Simulation summary

We ran HSE06 on r2SCAN geometries on an O atom (bonded to 1 In and 3 Zn at 1.98 to 2.13 Å) in amorphous In-Zn oxide (In:Zn = 1:3) (defect-free, quenched sample 5) (remark: such values missed their lab check; a learned potential made the glass) and found that its ¹⁷O QCC (C_Q) is -3.89 MHz.

When an O atom (bonded to 1 Ga and 3 Zn at 1.87 to 2.06 Å) in In-Ga-Zn oxide (amorphous, 1:2:1 metal atomic ratio) (pristine, quenched model 7) is calculated with HSE06 on r2SCAN geometries (remark: such values missed their lab check; a learned potential made the glass), the ¹⁷O QCC (C_Q) is -2.86 MHz.

We ran LAK on r2SCAN geometries on an O atom (bonded to 3 In and 1 Zn; 3.41 Å from the defect) at interstitial H (charge -1; as a hydroxyl; nearest metals Zn at 2.2 Å, In at 2.3 Å, In at 2.6 Å, In at 2.8 Å and In at 3.4 Å) in indium zinc oxide (amorphous, 5 In per 1 Zn) (remark: such values missed their lab check; a learned potential made the glass; it may ionize in a larger cell; metals trap two of the electrons, and in HSE06 such forms are almost never as stable as charge +1) and found that its ¹⁷O QCC (C_Q) is 2.19 MHz.

We ran LAK on r2SCAN geometries on an O atom (bonded to 2 Ga and 2 Zn; to 1 Ga and 2 Zn without the defect; 2.96 Å from the defect) at interstitial H (charge +1; as a hydroxyl; nearest metals Ga at 2.2 Å, Zn at 2.4 Å, Zn at 2.4 Å, Zn at 2.5 Å and In at 2.7 Å) in InGaZnO₄ quenched into the amorphous state at 3 K ps⁻¹ (remark: such values missed their lab check; a learned potential made the glass) and found that its ¹⁷O QCC (C_Q) is 3.90 MHz.

We ran r²SCAN on an O atom (bonded to 2 Ga and 1 Zn; 2.80 Å from the defect) at an O vacancy holding one H (charge +1; as H on metal; the missing O was bonded to 2 Ga and 1 Zn; nearest metals Ga at 2.1 Å, Zn at 2.4 Å, Ga at 2.5 Å, Ga at 2.6 Å and Zn at 3.2 Å) in gallium zinc oxide (amorphous, 2 Ga per 1 Zn) (remark: such values missed their lab check; a learned potential made the glass) and found that its ¹⁷O QCC (C_Q) is 5.85 MHz and its quadrupole asymmetry parameter η is 0.80.

When an O atom (bonded to 2 In and 2 Zn; 3.87 Å from the defect) at interstitial H (charge +1; as a hydroxyl; nearest metals In at 2.6 Å, In at 2.7 Å, In at 2.8 Å, In at 2.9 Å and Ga at 3.1 Å) in In-Ga-Zn oxide (amorphous, 4:2:3 metal atomic ratio) is calculated with LAK on r2SCAN geometries (remark: such values missed their lab check; a learned potential made the glass), the ¹⁷O QCC (C_Q) is 2.17 MHz.

We ran r²SCAN on an O atom (bonded to 3 In and 1 Ga; 2.59 Å from the defect) at an O vacancy (charge +2; the missing O was bonded to 1 In, 2 Ga and 1 Zn; nearest metals In at 2.3 Å, Ga at 2.3 Å, Ga at 2.4 Å, Zn at 2.9 Å and Ga at 3.0 Å) in amorphous In-Ga-Zn oxide (In:Ga:Zn = 3:2:1) (remark: such values missed their lab check; a learned potential made the glass) and found that its ¹⁷O QCC (C_Q) is -2.13 MHz and its quadrupole asymmetry parameter η is 0.53.

We ran r²SCAN on an O atom (bonded to 2 In and 1 Ga at 1.82 to 2.23 Å) in In-Ga-Zn oxide (amorphous, 2:3:1 metal atomic ratio) (pristine, quenched model 7) (remark: such values missed their lab check; a learned potential made the glass) and found that its ¹⁷O QCC (C_Q) is -3.16 MHz and its quadrupole asymmetry parameter η is 0.42.

We ran r²SCAN on an O atom (bonded to 2 Ga and 2 Zn at 1.86 to 2.17 Å) in amorphous Ga-Zn oxide (Ga:Zn = 1:2) (defect-free, quenched sample 3) (remark: such values missed their lab check; a learned potential made the glass) and found that its ¹⁷O QCC (C_Q) is -3.00 MHz and its quadrupole asymmetry parameter η is 0.84.

We ran HSE06 on r2SCAN geometries on an O atom (bonded to 2 In and 1 Ga at 1.86 to 2.20 Å) in amorphous In-Ga oxide (In:Ga = 3:1) (defect-free, quenched sample 7) (remark: such values missed their lab check; a learned potential made the glass) and found that its ¹⁷O QCC (C_Q) is 5.71 MHz.

When an O atom (bonded to 1 In and 3 Zn; 3.05 Å from the defect) at an O vacancy holding one H (charge +1; as H on metal; the missing O was bonded to 2 Ga and 1 Zn; nearest metals Ga at 1.7 Å, Zn at 2.1 Å, Ga at 2.8 Å, Zn at 2.9 Å and In at 3.4 Å) in In-Ga-Zn oxide (amorphous, 2:1:2 metal atomic ratio) is calculated with LAK on r2SCAN geometries (remark: such values missed their lab check; a learned potential made the glass; includes a lasting rearrangement of the glass), the ¹⁷O QCC (C_Q) is 1.58 MHz.

We ran r²SCAN on an O atom (bonded to 1 In, 1 Ga and 2 Zn; 3.55 Å from the defect) at interstitial H (charge -1; as a hydroxyl; nearest metals Ga at 2.4 Å, Zn at 2.5 Å, In at 2.6 Å, Zn at 2.8 Å and Zn at 2.8 Å) in In-Ga-Zn oxide (amorphous, 1:3:2 metal atomic ratio) (remark: such values missed their lab check; a learned potential made the glass; metals trap two of the electrons, and in HSE06 such forms are almost never as stable as charge +1) and found that its ¹⁷O QCC (C_Q) is -2.38 MHz and its quadrupole asymmetry parameter η is 0.86.

We ran HSE06 on r2SCAN geometries on an O atom (bonded to 3 In and 1 Ga; 2.78 Å from the defect) at an O vacancy (charge 0; the missing O was bonded to 1 In and 2 Ga; nearest metals Ga at 1.5 Å, In at 2.1 Å, Ga at 2.1 Å, In at 3.0 Å and In at 3.5 Å) in indium gallium oxide (amorphous, 2 In per 1 Ga) (remark: such values missed their lab check; a learned potential made the glass) and found that its ¹⁷O QCC (C_Q) is 2.37 MHz.

We ran r²SCAN on an O atom (bonded to 2 In and 1 Ga; 2.58 Å from the defect) at an O vacancy with one H 4.4 Å away (charge -1; as H on metal; the missing O was bonded to 3 In; the metals nearest to the vacant site are In at 1.5 Å, In at 2.2 Å, Ga at 2.5 Å, In at 2.7 Å and In at 3.5 Å) in In-Ga-Zn oxide (amorphous, 3:1:2 metal atomic ratio) (remark: such values missed their lab check; a learned potential made the glass; it may ionize in a larger cell; metals trap two of the electrons, and in HSE06 such forms are almost never as stable as charge +1; includes a lasting rearrangement of the glass) and found that its ¹⁷O QCC (C_Q) is 6.20 MHz and its quadrupole asymmetry parameter η is 0.69.

When an O atom (bonded to 3 Ga at 1.82 to 1.96 Å) in Ga₂O₃ (amorphous) (pristine, quenched model 8) is calculated with HSE06 on r2SCAN geometries (remark: such values missed their lab check; a learned potential made the glass), the ¹⁷O QCC (C_Q) is 5.06 MHz.

We ran r²SCAN on an O atom (bonded to 1 In, 1 Ga and 1 Zn; 3.30 Å from the defect) at interstitial H (charge +1; as a hydroxyl; nearest metals In at 2.7 Å, In at 2.8 Å, Zn at 2.8 Å, Zn at 2.8 Å and Ga at 3.1 Å) in In-Ga-Zn oxide (amorphous, 2:1:3 metal atomic ratio) (remark: such values missed their lab check; a learned potential made the glass; includes a lasting rearrangement of the glass) and found that its ¹⁷O QCC (C_Q) is 5.02 MHz and its quadrupole asymmetry parameter η is 0.48.

When an O atom (bonded to 2 In and 2 Zn; 2.65 Å from the defect) at an O vacancy holding two H (charge +2; as one H on metal and a hydroxyl; the missing O was bonded to 3 In and 1 Zn; nearest metals In at 2.1 Å, In at 2.2 Å, Zn at 2.7 Å, In at 2.7 Å and Zn at 2.9 Å) in amorphous In-Ga-Zn oxide (In:Ga:Zn = 3:1:1) is calculated with r²SCAN (remark: such values missed their lab check; a learned potential made the glass), the ¹⁷O QCC (C_Q) is -2.18 MHz and the quadrupole asymmetry parameter η is 0.81.

We ran HSE06 on r2SCAN geometries on an O atom (bonded to 3 Ga at 1.83 to 2.09 Å) in gallium zinc oxide (amorphous, 5 Ga per 1 Zn) (pristine, quenched model 8) (remark: such values missed their lab check; a learned potential made the glass) and found that its ¹⁷O QCC (C_Q) is 5.13 MHz.

We ran LAK on r2SCAN geometries on an O atom (bonded to 4 Zn; 3.29 Å from the defect) at interstitial H (charge +1; as a hydroxyl; nearest metals Zn at 2.3 Å, Zn at 2.3 Å, Zn at 2.6 Å, Zn at 2.6 Å and Zn at 2.7 Å) in indium zinc oxide (amorphous, 1 In per 5 Zn) (remark: such values missed their lab check; a learned potential made the glass) and found that its ¹⁷O QCC (C_Q) is 3.96 MHz.

We ran HSE06 on r2SCAN geometries on an O atom (bonded to 1 In and 3 Zn; 3.54 Å from the defect) at interstitial H (charge +1; as a hydroxyl; nearest metals In at 2.6 Å, Zn at 2.6 Å, In at 2.7 Å, In at 2.7 Å and In at 3.0 Å) in amorphous In-Zn oxide (In:Zn = 2:1) (remark: such values missed their lab check; a learned potential made the glass; includes a lasting rearrangement of the glass) and found that its ¹⁷O QCC (C_Q) is -1.40 MHz.

When an O atom (bonded to 4 Zn; 3.13 Å from the defect) at an O vacancy holding two H (charge 0; as two H on metals; the missing O was bonded to 4 Zn; nearest metals Zn at 2.0 Å, Zn at 2.1 Å, Zn at 2.4 Å, Zn at 2.8 Å and Zn at 2.9 Å) in amorphous Ga-Zn oxide (Ga:Zn = 1:5) is calculated with LAK on r2SCAN geometries (remark: such values missed their lab check; a learned potential made the glass; includes a lasting rearrangement of the glass), the ¹⁷O QCC (C_Q) is 2.01 MHz.

We ran r²SCAN on an O atom (bonded to 3 In and 1 Zn; 3.22 Å from the defect) at an O vacancy (charge 0; the missing O was bonded to 1 In and 3 Zn; nearest metals In at 1.8 Å, Zn at 1.9 Å, Zn at 2.1 Å, Zn at 2.7 Å and Zn at 3.7 Å) in In-Ga-Zn oxide (amorphous, 5:1:6 metal atomic ratio) (remark: such values missed their lab check; a learned potential made the glass) and found that its ¹⁷O QCC (C_Q) is 1.94 MHz and its quadrupole asymmetry parameter η is 0.63.

When an O atom (bonded to 1 In and 2 Ga; 2.97 Å from the defect) at an O vacancy holding one H (charge -1; as H on metal; the missing O was bonded to 1 In and 2 Ga; nearest metals In at 1.9 Å, Ga at 2.0 Å, Ga at 2.8 Å, Ga at 3.5 Å and Ga at 3.6 Å) in indium gallium oxide (amorphous, 1 In per 5 Ga) is calculated with LAK on r2SCAN geometries (remark: such values missed their lab check; a learned potential made the glass; it may ionize in a larger cell; metals trap two of the electrons, and in HSE06 such forms are almost never as stable as charge +1), the ¹⁷O QCC (C_Q) is 4.13 MHz.

We ran HSE06 on r2SCAN geometries on an O atom (bonded to 3 In and 1 Zn; 2.98 Å from the defect) at interstitial H (charge -1; as H on metal; nearest metals Zn at 1.6 Å, In at 2.0 Å, In at 2.7 Å, Zn at 2.7 Å and Zn at 2.8 Å) in indium zinc oxide (amorphous, 1 In per 1 Zn) (remark: such values missed their lab check; a learned potential made the glass; usually not the lowest form at this charge; includes a lasting rearrangement of the glass) and found that its ¹⁷O QCC (C_Q) is -2.33 MHz.

We ran HSE06 on r2SCAN geometries on an O atom (bonded to 2 In and 2 Ga at 1.88 to 2.36 Å) in indium gallium oxide (amorphous, 1 In per 1 Ga) (pristine, quenched model 6) (remark: such values missed their lab check; a learned potential made the glass) and found that its ¹⁷O QCC (C_Q) is 3.06 MHz.

When an O atom (bonded to 3 In and 1 Zn; 3.50 Å from the defect) at interstitial H (charge -1; as a hydroxyl; nearest metals In at 2.6 Å, In at 2.6 Å, In at 2.8 Å, In at 2.9 Å and Zn at 2.9 Å) in In-Ga-Zn oxide (amorphous, 10:1:1 metal atomic ratio) is calculated with r²SCAN (remark: such values missed their lab check; a learned potential made the glass; metals trap two of the electrons, and in HSE06 such forms are almost never as stable as charge +1; includes a lasting rearrangement of the glass), the ¹⁷O QCC (C_Q) is 4.03 MHz and the quadrupole asymmetry parameter η is 0.55.

When an O atom (bonded to 3 Ga; 3.69 Å from the defect) at interstitial H (charge -1; as H on metal; nearest metals Ga at 1.6 Å, Zn at 2.1 Å, Ga at 2.9 Å, Zn at 3.0 Å and Zn at 3.3 Å) in gallium zinc oxide (amorphous, 1 Ga per 1 Zn) is calculated with LAK on r2SCAN geometries (remark: such values missed their lab check; a learned potential made the glass; usually not the lowest form at this charge), the ¹⁷O QCC (C_Q) is 4.02 MHz.

When an O atom (bonded to 1 In and 2 Ga; 3.42 Å from the defect) at interstitial H (charge -1; as a hydroxyl; nearest metals Zn at 2.4 Å, Ga at 2.4 Å, Ga at 2.4 Å, Ga at 2.5 Å and Ga at 2.7 Å) in In-Ga-Zn oxide (amorphous, 1:4:1 metal atomic ratio) is calculated with HSE06 on r2SCAN geometries (remark: such values missed their lab check; a learned potential made the glass; metals trap two of the electrons, and in HSE06 such forms are almost never as stable as charge +1; includes a lasting rearrangement of the glass), the ¹⁷O QCC (C_Q) is 4.66 MHz.

We ran HSE06 on r2SCAN geometries on an O atom (bonded to 1 In and 2 Ga; 3.34 Å from the defect) at an O vacancy (charge +2; the missing O was bonded to 2 Ga; nearest metals Ga at 1.9 Å, Ga at 2.7 Å, Ga at 2.8 Å, In at 2.8 Å and Ga at 3.1 Å) in indium gallium oxide (amorphous, 1 In per 2 Ga) (remark: such values missed their lab check; a learned potential made the glass; the sign means little, as η is near 1) and found that its ¹⁷O QCC (C_Q) is 4.19 MHz.

When an O atom (bonded to 1 In and 2 Zn; 3.77 Å from the defect) at interstitial H (charge +1; as a hydroxyl; nearest metals Zn at 2.4 Å, Zn at 2.5 Å, In at 2.7 Å, In at 2.7 Å and Zn at 3.0 Å) in indium zinc oxide (amorphous, 1 In per 2 Zn) is calculated with HSE06 on r2SCAN geometries (remark: such values missed their lab check; a learned potential made the glass), the ¹⁷O QCC (C_Q) is 5.41 MHz.

When an O atom (bonded to 3 In and 1 Zn; 3.11 Å from the defect) at an O vacancy with one H 4.2 Å away (charge -1; as H on metal; the missing O was bonded to 4 Zn; the metals nearest to the vacant site are Zn at 1.5 Å, Zn at 1.7 Å, In at 2.1 Å, Zn at 2.7 Å and Zn at 3.3 Å) in In-Ga-Zn oxide (amorphous, 1:1:4 metal atomic ratio) is calculated with HSE06 on r2SCAN geometries (remark: such values missed their lab check; a learned potential made the glass; it may ionize in a larger cell; metals trap two of the electrons, and in HSE06 such forms are almost never as stable as charge +1), the ¹⁷O QCC (C_Q) is -2.22 MHz.

When an O atom (bonded to 1 Ga and 2 Zn; to 1 In, 1 Ga and 2 Zn without the defect; 3.49 Å from the defect) at interstitial H (charge -1; as a hydroxyl; nearest metals Zn at 2.3 Å, Zn at 2.4 Å, Ga at 2.6 Å, Zn at 2.6 Å and In at 3.0 Å) in In-Ga-Zn oxide (amorphous, 1:3:6 metal atomic ratio) is calculated with r²SCAN (remark: such values missed their lab check; a learned potential made the glass; metals trap two of the electrons, and in HSE06 such forms are almost never as stable as charge +1; includes a lasting rearrangement of the glass), the ¹⁷O QCC (C_Q) is 4.49 MHz and the quadrupole asymmetry parameter η is 0.49.